Relaxed structures from a DFT study of Ni substituting for Al at the coincidence interface of RuAl(110) with Si-terminated 3C-SiC(111)

They can include metastable forms and reference structures, such as a clean host or a free molecule. Learned potentials proposed many of the starting structures, and made any amorphous part.

A periodic cell (Al77C80NiRu78Si80), relaxed in r2SCAN with the first 66 atoms held:
316
Lattice="-8.9482 8.4365 0 -5.9655 -12.6547 0 -0.5415 -0.1772 22.9711" pbc="T T T"
Si -8.289 -10.577 20.204
Si -5.266 -9.76 20.234
Si -10.53 -8.459 20.198
Si -4.512 -6.818 20.2
Si -12.781 -6.377 20.186
Si -9.772 -5.571 20.23
Si -6.78 -4.674 20.187
Si -14.988 -4.277 20.176
Si -3.815 -3.89 20.176
Si -11.979 -3.455 20.225
Si -9.026 -2.583 20.207
Si -6.049 -1.75 20.206
Si -3.044 -0.958 20.249
Si -11.249 -0.465 20.199
Si -8.294 0.38 20.213
Si -5.274 1.254 20.211
Si -10.504 2.497 20.154
Si -7.533 3.328 20.23
Si -9.776 5.386 20.202
Si -7.515 -7.658 20.253
C -7.003 -9.369 20.807
C -9.242 -7.257 20.842
C -3.278 -5.556 20.793
C -11.516 -5.171 20.834
C -8.513 -4.281 20.769
C -5.529 -3.414 20.829
C -2.553 -2.675 20.818
C -10.742 -2.168 20.755
C -12.961 -0.067 20.777
C -10.011 0.809 20.804
C -7.011 1.589 20.839
C -9.258 3.713 20.79
C -6.299 4.602 20.774
C -8.579 6.693 20.828
C -6.235 -6.356 20.936
C -13.73 -3.068 20.883
C -7.768 -1.312 20.882
C -4.812 -0.457 20.858
C -1.851 0.372 20.894
C -4.04 2.533 20.858
Ru -6.372 -0.106 22.499
Ru -6.388 -4.475 22.636
Ru -15.377 -4.432 22.608
Ru -3.488 -0.151 22.619
Ru -9.481 -8.559 22.699
Ru -6.478 -8.618 22.744
Ru -3.326 -4.41 22.695
Ru -9.369 -4.341 22.678
Ru -9.439 -0.077 22.74
Al -11.008 1.851 22.734
Al -10.937 -6.439 22.801
Ru -12.351 -4.352 22.76
Al -4.968 -2.362 22.795
Al -2.024 -2.256 22.817
Al -10.909 -2.214 22.808
Al -7.884 -2.237 22.832
Al -7.847 1.945 22.787
Ru -6.439 4.141 22.818
Al -7.944 6.161 22.79
Al -7.885 -10.7 22.891
Al -7.975 -6.51 22.857
Al -4.991 -6.472 22.894
Al -13.923 -2.303 22.874
Ru -12.575 -0.149 22.872
Al -4.851 2.02 22.853
Ru -9.382 3.953 22.886
Al -7.366 -4.174 1.833
Al -4.387 -4.194 1.84
Ru -5.878 -2.075 1.837
Ru -8.898 2.192 1.822
Ru -8.882 6.333 1.836
Ru -5.9 -10.534 1.912
Al -10.32 -8.399 1.907
Al -7.41 -8.399 1.866
Ru -11.856 -6.291 1.9
Ru -8.894 -6.258 1.892
Ru -5.913 -6.292 1.935
Al -13.355 -4.192 1.903
Al -10.398 -4.159 1.916
Ru -8.866 -2.076 1.863
Ru -2.932 -2.053 1.865
Ru -11.869 -2.049 1.892
Al -10.329 0.03 1.907
Al -7.373 0.037 1.863
Al -4.42 0.03 1.853
Al -1.394 0.011 1.89
Ru -11.864 2.116 1.91
Ru -5.877 2.139 1.857
Ru -2.892 2.109 1.908
Al -4.472 -8.409 1.99
Al -10.451 4.266 1.956
Al -7.347 4.261 1.99
Al -7.364 -10.518 4.035
Ru -8.859 -8.399 3.99
Ru -5.916 -8.397 4.031
Al -10.366 -6.282 4.015
Al -7.388 -6.278 4.025
Al -4.401 -6.29 4.05
Ru -14.839 -4.189 3.998
Ru -11.871 -4.177 4.004
Ru -8.863 -4.165 3.979
Ru -5.886 -4.168 3.968
Ru -2.939 -4.174 4.01
Al -13.351 -2.062 4.04
Al -10.373 -2.058 4
Al -7.375 -2.057 3.993
Al -4.398 -2.06 4.005
Al -1.417 -2.073 3.998
Ru -5.892 0.04 3.965
Ru -2.904 0.031 3.99
Ru -11.855 0.055 4.025
Ru -8.874 0.057 3.981
Al -4.403 2.145 4.006
Al -10.369 2.158 4.023
Al -7.409 2.155 3.982
Ru -8.896 4.258 4.004
Ru -5.877 4.256 4
Al -7.402 6.358 3.998
Al -10.366 -8.387 6.078
Al -7.367 -8.391 6.114
Al -4.404 -8.383 6.125
Ru -11.881 -6.27 6.106
Ru -8.854 -6.273 6.115
Al -13.364 -4.162 6.111
Al -10.357 -4.167 6.066
Al -7.366 -4.16 6.077
Al -4.405 -4.165 6.113
Ru -8.887 -2.054 6.103
Ru -5.874 -2.068 6.121
Ru -2.89 -2.071 6.146
Al -7.389 0.049 6.078
Al -4.39 0.047 6.072
Al -1.414 0.045 6.114
Al -10.369 0.062 6.111
Ru -2.9 2.144 6.106
Ru -5.919 2.154 6.091
Al -10.377 4.268 6.118
Al -7.401 4.266 6.073
Ru -8.885 6.369 6.149
Ru -5.881 -10.499 6.167
Ru -5.885 -6.269 6.171
Ru -11.85 -2.046 6.154
Ru -11.861 2.177 6.183
Ru -8.891 2.172 6.15
Al -7.398 -2.056 8.141
Al -4.439 2.165 8.111
Al -7.39 -10.505 8.235
Ru -8.869 -8.389 8.162
Al -10.352 -6.275 8.155
Ru -14.841 -4.188 8.242
Ru -11.829 -4.161 8.175
Ru -8.863 -4.169 8.156
Ru -5.871 0.029 8.158
Ru -2.919 0.037 8.226
Ru -8.873 0.083 8.205
Al -7.366 2.171 8.247
Ru -8.875 4.298 8.24
Ru -5.931 4.301 8.16
Ru -5.885 -8.357 8.26
Al -7.39 -6.285 8.287
Ru -5.866 -4.195 8.251
Ru -2.934 -4.19 8.265
Al -4.337 -2.084 8.251
Al -1.427 -2.052 8.332
Al -13.306 -2.038 8.282
Al -10.363 -2.019 8.259
Ru -11.863 0.121 8.261
Al -10.35 2.186 8.343
Al -7.399 6.41 8.29
Al -4.43 -6.262 8.382
Al -10.398 -8.365 10.1
Al -7.426 -8.466 10.193
Al -7.461 -4.191 10.199
Al -13.247 -4.095 10.19
Al -10.291 -4.047 10.204
Ru -5.938 -2.093 10.234
Al -7.282 0.097 10.188
Al -10.313 4.285 10.221
Al -7.362 4.309 10.213
Al -4.413 -8.406 10.3
Ni -4.432 -4.108 10.324
Ru -8.791 -2.022 10.326
Al -4.453 -0.036 10.263
Al -10.371 0.104 10.252
Al -1.48 0.099 10.259
Ru -5.728 2.152 10.343
Ru -2.987 2.165 10.327
Ru -5.868 -10.51 10.356
Ru -11.814 -6.263 10.355
Ru -9.046 -6.256 10.364
Ru -11.801 -2.029 10.462
Ru -8.764 2.119 10.527
Ru -2.926 -2.043 10.557
Ru -11.946 2.281 10.643
Ru -6.093 -6.309 10.846
Ru -8.828 6.545 10.782
Si -3.908 -3.841 12.529
Si -10.417 2.396 12.533
Si -8.308 -10.56 12.603
Si -5.366 -9.786 12.589
Si -4.513 -6.845 12.62
Si -12.751 -6.403 12.557
Si -9.764 -5.524 12.576
Si -15.021 -4.219 12.631
Si -12.007 -3.31 12.617
Si -9.057 -2.557 12.637
Si -6.081 -1.676 12.567
Si -3.108 -0.841 12.638
Si -11.323 -0.597 12.638
Si -5.356 1.308 12.625
Si -7.617 3.235 12.612
Si -10.574 -8.528 12.663
Si -7.581 -7.602 12.66
Si -6.806 -4.647 12.686
Si -8.34 0.464 12.655
Si -9.844 5.416 12.665
C -3.291 -5.535 13.135
C -6.29 -6.366 13.213
C -11.524 -5.079 13.191
C -2.632 -2.585 13.203
C -6.352 4.559 13.248
C -8.544 6.694 13.168
C -7.075 -9.3 13.288
C -9.319 -7.229 13.269
C -8.543 -4.259 13.29
C -5.579 -3.385 13.274
C -13.762 -3.009 13.303
C -7.802 -1.267 13.26
C -4.835 -0.414 13.26
C -13.047 -0.095 13.276
C -1.839 0.392 13.275
C -10.082 0.73 13.303
C -4.069 2.49 13.35
C -9.323 3.744 13.294
C -10.743 -2.186 13.41
C -7.065 1.633 13.379
Si -3.303 -5.55 15.096
Si -11.527 -5.105 15.122
Si -2.614 -2.581 15.139
Si -6.324 4.579 15.148
Si -8.552 6.689 15.132
Si -7.064 -9.314 15.173
Si -9.297 -7.223 15.172
Si -6.29 -6.38 15.156
Si -8.543 -4.259 15.172
Si -5.566 -3.402 15.153
Si -13.77 -3.002 15.175
Si -10.769 -2.168 15.235
Si -7.801 -1.292 15.164
Si -4.827 -0.437 15.155
Si -13.028 -0.07 15.162
Si -1.84 0.388 15.165
Si -10.049 0.765 15.175
Si -7.056 1.642 15.216
Si -4.066 2.492 15.21
Si -9.308 3.738 15.165
C -5.04 -5.115 15.731
C -6.556 -11.013 15.795
C -8.782 -8.898 15.828
C -5.804 -8.066 15.794
C -11.039 -6.798 15.764
C -8.028 -5.963 15.775
C -13.273 -4.709 15.759
C -10.277 -3.873 15.82
C -7.292 -2.995 15.791
C -4.322 -2.141 15.779
C -12.52 -1.751 15.814
C -1.342 -1.328 15.751
C -9.522 -0.901 15.829
C -6.547 -0.049 15.823
C -3.563 0.792 15.817
C -11.784 1.207 15.766
C -8.806 2.05 15.8
C -5.807 2.909 15.819
C -11.046 4.165 15.754
C -8.056 5.004 15.769
Si -5.044 -5.121 17.648
Si -6.55 -11.008 17.683
Si -8.78 -8.893 17.71
Si -5.794 -8.071 17.698
Si -11.032 -6.8 17.67
Si -8.028 -5.965 17.686
Si -13.264 -4.699 17.664
Si -10.274 -3.862 17.706
Si -7.289 -2.998 17.68
Si -4.314 -2.156 17.678
Si -12.509 -1.745 17.696
Si -1.335 -1.331 17.672
Si -9.522 -0.893 17.696
Si -6.544 -0.042 17.703
Si -3.562 0.795 17.702
Si -11.771 1.204 17.663
Si -8.787 2.05 17.682
Si -5.8 2.916 17.693
Si -11.035 4.16 17.657
Si -8.047 4.998 17.674
C -8.279 -10.6 18.322
C -5.289 -9.774 18.321
C -10.518 -8.477 18.302
C -7.512 -7.638 18.34
C -4.551 -6.802 18.299
C -12.776 -6.385 18.29
C -9.77 -5.558 18.319
C -6.772 -4.701 18.285
C -15.009 -4.274 18.289
C -3.816 -3.852 18.276
C -12.02 -3.449 18.313
C -9.01 -2.589 18.314
C -6.039 -1.737 18.32
C -3.066 -0.905 18.334
C -11.257 -0.478 18.291
C -8.277 0.364 18.322
C -5.287 1.226 18.325
C -10.526 2.468 18.273
C -7.535 3.305 18.312
C -9.781 5.416 18.288

A periodic cell (Al77C80NiRu78Si80, net moment 0.1 μB), relaxed in r2SCAN with the first 66 atoms held:
316
Lattice="-8.9482 8.4365 0 -5.9655 -12.6547 0 -0.5415 -0.1772 22.9711" pbc="T T T"
Si -8.289 -10.577 20.204
Si -5.266 -9.76 20.234
Si -10.53 -8.459 20.198
Si -4.512 -6.818 20.2
Si -12.781 -6.377 20.186
Si -9.772 -5.571 20.23
Si -6.78 -4.674 20.187
Si -14.988 -4.277 20.176
Si -3.815 -3.89 20.176
Si -11.979 -3.455 20.225
Si -9.026 -2.583 20.207
Si -6.049 -1.75 20.206
Si -3.044 -0.958 20.249
Si -11.249 -0.465 20.199
Si -8.294 0.38 20.213
Si -5.274 1.254 20.211
Si -10.504 2.497 20.154
Si -7.533 3.328 20.23
Si -9.776 5.386 20.202
Si -7.515 -7.658 20.253
C -7.003 -9.369 20.807
C -9.242 -7.257 20.842
C -3.278 -5.556 20.793
C -11.516 -5.171 20.834
C -8.513 -4.281 20.769
C -5.529 -3.414 20.829
C -2.553 -2.675 20.818
C -10.742 -2.168 20.755
C -12.961 -0.067 20.777
C -10.011 0.809 20.804
C -7.011 1.589 20.839
C -9.258 3.713 20.79
C -6.299 4.602 20.774
C -8.579 6.693 20.828
C -6.235 -6.356 20.936
C -13.73 -3.068 20.883
C -7.768 -1.312 20.882
C -4.812 -0.457 20.858
C -1.851 0.372 20.894
C -4.04 2.533 20.858
Ru -6.372 -0.106 22.499
Ru -6.388 -4.475 22.636
Ru -15.377 -4.432 22.608
Ru -3.488 -0.151 22.619
Ru -9.481 -8.559 22.699
Ru -6.478 -8.618 22.744
Ru -3.326 -4.41 22.695
Ru -9.369 -4.341 22.678
Ru -9.439 -0.077 22.74
Al -11.008 1.851 22.734
Al -10.937 -6.439 22.801
Ru -12.351 -4.352 22.76
Al -4.968 -2.362 22.795
Al -2.024 -2.256 22.817
Al -10.909 -2.214 22.808
Al -7.884 -2.237 22.832
Al -7.847 1.945 22.787
Ru -6.439 4.141 22.818
Al -7.944 6.161 22.79
Al -7.885 -10.7 22.891
Al -7.975 -6.51 22.857
Al -4.991 -6.472 22.894
Al -13.923 -2.303 22.874
Ru -12.575 -0.149 22.872
Al -4.851 2.02 22.853
Ru -9.382 3.953 22.886
Al -7.372 -4.187 1.833
Al -4.392 -4.206 1.839
Ru -5.882 -2.089 1.838
Ru -8.903 2.176 1.824
Ru -8.887 6.319 1.84
Ru -5.908 -10.549 1.913
Al -10.323 -8.415 1.907
Al -7.418 -8.412 1.866
Ru -11.863 -6.308 1.9
Ru -8.901 -6.274 1.892
Ru -5.921 -6.306 1.932
Al -13.363 -4.205 1.904
Al -10.408 -4.173 1.914
Ru -11.875 -2.061 1.891
Ru -8.871 -2.09 1.861
Ru -2.936 -2.067 1.865
Al -10.334 0.016 1.907
Al -7.378 0.024 1.862
Al -4.423 0.016 1.855
Al -1.401 -0.002 1.89
Ru -11.871 2.101 1.905
Ru -5.88 2.123 1.855
Ru -2.897 2.094 1.908
Al -4.482 -8.424 1.987
Al -7.354 4.243 1.988
Al -10.458 4.251 1.954
Al -7.381 -10.55 4.042
Ru -8.872 -8.432 3.995
Ru -5.934 -8.431 4.027
Al -10.382 -6.313 4.018
Al -7.405 -6.307 4.018
Al -4.416 -6.319 4.042
Ru -14.855 -4.224 4.003
Ru -11.885 -4.21 4.005
Ru -8.881 -4.194 3.972
Ru -5.895 -4.196 3.966
Ru -2.951 -4.204 4.009
Al -13.37 -2.096 4.037
Al -10.386 -2.087 3.998
Al -7.39 -2.085 3.987
Al -4.401 -2.088 4.007
Al -1.433 -2.103 4.005
Ru -11.872 0.022 4.018
Ru -8.884 0.031 3.98
Ru -5.903 0.014 3.964
Ru -2.914 0.004 3.993
Al -10.38 2.127 4.012
Al -7.414 2.127 3.98
Al -4.412 2.115 4.009
Ru -8.91 4.229 3.999
Ru -5.885 4.226 3.997
Al -7.411 6.329 4.005
Al -10.386 -8.431 6.085
Al -7.397 -8.44 6.125
Al -4.429 -8.418 6.121
Ru -11.901 -6.32 6.122
Ru -8.878 -6.32 6.112
Al -13.387 -4.204 6.112
Al -10.384 -4.208 6.059
Al -7.399 -4.203 6.06
Al -4.408 -4.212 6.123
Ru -11.88 -2.085 6.145
Ru -8.906 -2.094 6.096
Ru -5.894 -2.113 6.103
Al -10.386 0.02 6.101
Al -7.4 0.005 6.077
Al -4.41 -0.002 6.072
Al -1.427 0.003 6.121
Ru -8.904 2.133 6.139
Ru -5.93 2.119 6.097
Ru -2.925 2.098 6.124
Al -10.39 4.227 6.121
Al -7.409 4.222 6.052
Ru -5.905 -10.537 6.172
Ru -5.917 -6.321 6.152
Ru -2.902 -2.106 6.162
Ru -11.87 2.136 6.155
Ru -8.901 6.321 6.16
Ru -8.908 -4.219 8.143
Al -7.41 -2.111 8.136
Al -4.473 2.117 8.138
Ru -8.916 -8.448 8.184
Al -10.371 -6.327 8.154
Ru -5.942 -4.263 8.201
Ru -11.855 -4.21 8.176
Al -4.398 -2.155 8.242
Al -10.407 -2.068 8.229
Ru -8.899 0.02 8.193
Ru -5.876 -0.026 8.157
Ru -2.945 -0.041 8.242
Ru -11.894 0.077 8.241
Al -7.391 2.091 8.225
Ru -8.825 4.23 8.231
Ru -6.005 4.269 8.193
Al -7.424 -10.552 8.256
Ru -5.919 -8.391 8.267
Al -7.441 -6.346 8.29
Al -4.426 -6.305 8.293
Ru -14.872 -4.222 8.255
Ru -2.885 -4.201 8.287
Al -13.338 -2.078 8.281
Al -10.369 2.135 8.316
Al -7.445 6.378 8.319
Al -1.409 -2.11 8.36
Al -10.477 -8.462 10.122
Al -7.465 -8.515 10.204
Al -7.543 -4.229 10.189
Al -4.509 -4.224 10.157
Al -13.242 -4.118 10.192
Al -10.335 -4.106 10.204
Al -7.302 -0.019 10.181
Al -10.426 0.052 10.23
Al -10.176 4.206 10.237
Al -4.435 -8.436 10.287
Ru -11.854 -6.349 10.315
Ru -8.861 -2.072 10.278
Ru -5.98 -2.15 10.269
Al -4.46 -0.151 10.277
Al -1.513 0.041 10.264
Ru -5.83 2.069 10.326
Ni -7.395 4.156 10.335
Ru -5.894 -10.544 10.369
Ru -9.093 -6.328 10.387
Ru -3.037 2.084 10.357
Ru -11.823 -2.063 10.455
Ru -8.801 1.997 10.488
Ru -11.969 2.211 10.644
Ru -6.098 -6.302 10.827
Ru -8.802 6.603 10.81
Ru -2.878 -2.326 10.86
Si -10.401 2.402 12.523
Si -7.551 3.324 12.538
Si -8.28 -10.537 12.599
Si -5.358 -9.769 12.586
Si -4.5 -6.827 12.605
Si -12.72 -6.378 12.555
Si -9.743 -5.494 12.59
Si -15.003 -4.213 12.63
Si -3.846 -3.779 12.649
Si -11.994 -3.294 12.62
Si -9.031 -2.527 12.618
Si -6.065 -1.645 12.577
Si -11.315 -0.58 12.64
Si -8.33 0.498 12.638
Si -5.344 1.339 12.609
Si -10.541 -8.458 12.689
Si -7.574 -7.571 12.661
Si -6.779 -4.619 12.677
Si -3.114 -0.772 12.696
Si -9.805 5.437 12.658
C -3.27 -5.505 13.13
C -6.27 -6.342 13.205
C -11.505 -5.052 13.202
C -2.581 -2.516 13.212
C -8.513 6.709 13.182
C -7.063 -9.271 13.288
C -9.29 -7.187 13.302
C -8.514 -4.227 13.287
C -5.547 -3.362 13.288
C -13.753 -2.991 13.303
C -7.787 -1.232 13.264
C -4.835 -0.375 13.281
C -13.037 -0.074 13.275
C -1.814 0.423 13.29
C -10.073 0.746 13.304
C -7.059 1.692 13.341
C -4.053 2.525 13.325
C -9.291 3.757 13.254
C -6.309 4.604 13.27
C -10.726 -2.167 13.403
Si -3.291 -5.536 15.102
Si -11.513 -5.084 15.126
Si -9.287 3.753 15.14
Si -8.53 6.705 15.131
Si -7.054 -9.294 15.174
Si -9.282 -7.196 15.191
Si -6.28 -6.363 15.156
Si -8.527 -4.237 15.17
Si -5.554 -3.386 15.167
Si -13.758 -2.985 15.174
Si -2.589 -2.545 15.156
Si -10.755 -2.151 15.229
Si -7.791 -1.267 15.161
Si -4.821 -0.41 15.169
Si -13.019 -0.055 15.161
Si -1.822 0.41 15.177
Si -10.038 0.781 15.173
Si -7.046 1.674 15.191
Si -4.054 2.514 15.201
Si -6.302 4.604 15.155
C -5.029 -5.1 15.734
C -11.029 4.187 15.736
C -6.543 -10.991 15.799
C -8.772 -8.88 15.829
C -5.794 -8.049 15.794
C -11.024 -6.775 15.779
C -8.012 -5.939 15.782
C -13.26 -4.69 15.763
C -10.261 -3.853 15.82
C -7.278 -2.972 15.792
C -4.306 -2.119 15.779
C -12.508 -1.736 15.812
C -1.321 -1.305 15.759
C -9.512 -0.884 15.828
C -6.541 -0.019 15.819
C -3.551 0.814 15.817
C -11.774 1.222 15.765
C -8.795 2.068 15.788
C -5.793 2.927 15.813
C -8.043 5.018 15.766
Si -6.542 -10.996 17.686
Si -8.774 -8.883 17.712
Si -5.787 -8.061 17.698
Si -11.024 -6.787 17.676
Si -8.019 -5.952 17.69
Si -5.037 -5.112 17.651
Si -13.256 -4.688 17.666
Si -10.265 -3.85 17.706
Si -7.282 -2.985 17.681
Si -4.306 -2.144 17.681
Si -12.501 -1.735 17.695
Si -1.325 -1.318 17.678
Si -9.516 -0.882 17.695
Si -6.54 -0.025 17.701
Si -3.555 0.809 17.703
Si -11.764 1.213 17.663
Si -8.778 2.061 17.675
Si -5.792 2.926 17.69
Si -11.025 4.172 17.651
Si -8.04 5.006 17.672
C -8.273 -10.59 18.323
C -5.282 -9.764 18.321
C -10.512 -8.468 18.302
C -7.506 -7.628 18.341
C -4.545 -6.793 18.3
C -12.771 -6.376 18.291
C -9.762 -5.546 18.322
C -6.764 -4.689 18.287
C -15.002 -4.263 18.291
C -3.808 -3.843 18.272
C -12.012 -3.44 18.313
C -9.003 -2.578 18.314
C -6.033 -1.724 18.317
C -3.059 -0.894 18.334
C -11.251 -0.468 18.291
C -8.272 0.375 18.32
C -5.281 1.236 18.325
C -10.519 2.478 18.267
C -7.528 3.313 18.309
C -9.775 5.425 18.286
